[B3LYP-D4/C-PCM with no outer waters] [WF5(H2O)](aq), octahedral, doublet: d_min(W–F) = 1.865 Å, largest tungsten–fluorine bond distance = 1.923 Å, bond length R(W–OH₂) = 2.079 Å
[B3LYP-D4/C-PCM with no outer waters] aqueous [WF6]⁻, octahedral, doublet: d_min(W–F) = 1.901 Å, largest tungsten–fluorine bond distance = 1.922 Å